1. ScSn3 (Cmcm), (100) surface: PET-MAD E_ads(NH3, molecular) (MLIP energies and geometries) -1.32 eV